dangling bond of O3≡Si• type near the SiO₂/Si₀.₇₅Ge₀.₂₅(001) interface (Si₀.₇₅Ge₀.₂₅ strained to Si), 3.6 Å into the amorphous SiO2 from interface 2, Fermi level at the VBM of Si0.75Ge0.25, against H2 molecules
functional: HISS
remark: one site in one model; not checked against measurements
formation energy from the H-passivated site (charge +1): 2.03 eV
formation energy from the H-passivated site (charge 0): 2.04 eV
formation energy from the H-passivated site (charge -1): 4.04 eV

unsaturated bond on a Ga atom bonded to three N atoms, close to the interface of Si₃N₄ on the polar faces of GaN, interface 1: Ga-face GaN(0001)/Si₃N₄, depth into GaN: 0.6 Å, Fermi level: GaN VBM, reference: H₂ molecule
functional: r2SCAN meta-GGA
remark: one site in one model; not checked against measurements
formation energy from the H-passivated site (charge +1): -0.85 eV
formation energy from the H-passivated site (charge 0): 1.03 eV
formation energy from the H-passivated site (charge -1): 3.52 eV

O dangling bond on a single Si near the SiO₂/Si(001) interface (model 4), depth 3.1 Å in a-SiO₂ from interface 2, Fermi level at the Si valence-band maximum, referenced to H₂ molecules
functional: HISS
remark: one site in one model; not checked against measurements
formation energy from the H-passivated site (charge -1): 2.46 eV

a Ge dangling bond (backed by three Ge) near the interface of Al2O3 on Ge(001), 0.5 Å into the Ge from interface 2, the lower (001) face of Ge against Al2O3, Fermi level at the VBM of Ge, against H2 molecules
functional: HISS
remark: one site in one model; not checked against measurements
formation energy from the H-passivated site (charge +1): 1.03 eV
formation energy from the H-passivated site (charge 0): 0.83 eV
formation energy from the H-passivated site (charge -1): 1.20 eV

threefold-coordinated Si atom bonded to two Ge and one Si close to the interface between a HfO₂/SiO₂ bilayer and Si₀.₇₅Ge₀.₂₅(001) epitaxially strained to Si, 0.6 Å into the Si0.75Ge0.25 from interface 4, the lower (001) face of Si0.75Ge0.25 against SiO2, Fermi level at the VBM of Si0.75Ge0.25, against H2 molecules
functional: HISS
remark: one site in one model; not checked against measurements
formation energy from the H-passivated site (charge +1): 1.38 eV
formation energy from the H-passivated site (charge 0): 1.14 eV
formation energy from the H-passivated site (charge -1): 1.94 eV

a C dangling bond (backed by three C, a C on a Si site of the top layer) near the interface of SiO2 on the polar faces of 4H-SiC (model 4), 1.1 Å into the 4H-SiC from interface 1, the Si face, (0001), of 4H-SiC against SiO2, Fermi level at the VBM of 4H-SiC, against H2 molecules
functional: HISS
remark: one site in one model; not checked against measurements
formation energy from the H-passivated site (charge +1): 0.21 eV
formation energy from the H-passivated site (charge 0): 1.87 eV
formation energy from the H-passivated site (charge -1): 5.82 eV

Si DB backed by three Si atoms near the Si(001)/HfO₂ interface, 0.6 Å into the Si from interface 1, the upper (001) face of Si against HfO2, Fermi level at the VBM of Si, against H2 molecules
functional: HISS
remark: one site in one model; a nearby site is lower; a lower state of another sort isn't counted; not checked against measurements
formation energy from the H-passivated site (charge +1): 0.92 eV

silicon dangling bond with three silicon back bonds near the interface of ZrO₂ on SiO₂/Si(001), 0.6 Å into the Si from interface 1, the upper (001) face of Si against SiO2, Fermi level at the VBM of Si, against H2 molecules
functional: HSE06 hybrid DFT
remark: one site in one model; not checked against measurements
formation energy from the H-passivated site (charge +1): 1.19 eV
formation energy from the H-passivated site (charge 0): 1.18 eV
formation energy from the H-passivated site (charge -1): 2.00 eV

Si2=N• dangling bond near the Si₃N₄/Si(111) interface, depth 0.8 Å in a-Si₃N₄ from interface 1, Fermi level at the Si valence-band maximum, referenced to H₂ molecules
functional: r2SCAN meta-GGA
remark: one site in one model; a nearby site is lower; a lower state of another sort isn't counted; not checked against measurements
formation energy from the H-passivated site (charge +1): 3.29 eV

Ga3≡N• dangling bond near the SiO2/GaN(1-100) interface, 0.9 Å into the GaN from interface 2, Fermi level at the VBM of GaN, against H2 molecules
functional: HSE06 hybrid DFT
remark: one site in one model; not checked against measurements
formation energy from the H-passivated site (charge 0): 2.74 eV
formation energy from the H-passivated site (charge -1): 4.20 eV

near-interfacial As-centered dangling bond in Al₂O₃-on-In₀.₅Ga₀.₅As(110) (back-bond atoms: 2 Ga, 1 In), 1.0 Å into the In0.5Ga0.5As from interface 2, the lower (110) face of In0.5Ga0.5As against Al2O3, Fermi level at the VBM of In0.5Ga0.5As, against H2 molecules
functional: HSE06 hybrid DFT
remark: one site in one model; not checked against measurements
formation energy from the H-passivated site (charge 0): 0.27 eV
formation energy from the H-passivated site (charge -1): 0.14 eV

a Si dangling bond (backed by three Si) near the interface of HfO2/nitrided SiO2 on Si(001), 0.5 Å into the Si from interface 4, the lower (001) face of Si against SiO2, Fermi level at the VBM of Si, against H2 molecules
functional: HISS
remark: one site in one model; not checked against measurements
formation energy from the H-passivated site (charge +1): 1.03 eV
formation energy from the H-passivated site (charge 0): 1.12 eV
formation energy from the H-passivated site (charge -1): 2.37 eV

dangling bond on a Ge atom back-bonded to three O atoms near the interface between nitrided GeO₂ and Ge(001), depth 5.1 Å in a-GeO₂ from interface 1, Fermi level at the Ge valence-band maximum, referenced to H₂ molecules
functional: r2SCAN meta-GGA
remark: one site in one model; not checked against measurements
formation energy from the H-passivated site (charge 0): 1.25 eV
formation energy from the H-passivated site (charge -1): 1.40 eV

near-interface Ga dangling bond with three As back-bonds at HfO₂/GaAs(110), 0.9 Å into the GaAs from interface 2, the lower (110) face of GaAs against HfO2, Fermi level at the VBM of GaAs, against H2 molecules
functional: HISS
remark: one site in one model; not checked against measurements
formation energy from the H-passivated site (charge +1): -0.43 eV
formation energy from the H-passivated site (charge 0): 0.89 eV
formation energy from the H-passivated site (charge -1): 2.30 eV

an N dangling bond (backed by three Ga) near the interface of HfO2 on GaN(0001), 1.3 Å into the GaN from interface 2, the N face, (000-1), of GaN against HfO2, Fermi level at the VBM of GaN, against H2 molecules
functional: r2SCAN meta-GGA
remark: one site in one model; the defect moves or rebonds away from this site; not checked against measurements
formation energy from the H-passivated site (charge +1): 1.47 eV

N dangling bond (backed by two Si) near the interface of SiO2 on Si3N4 (model 2), 1.2 Å into the amorphous Si3N4 from interface 2, Fermi level at the VBM of amorphous Si3N4, against H2 molecules
functional: r2SCAN meta-GGA
remark: one site in one model; not checked against measurements
formation energy from the H-passivated site (charge +1): 3.24 eV
formation energy from the H-passivated site (charge 0): 2.61 eV
formation energy from the H-passivated site (charge -1): 3.63 eV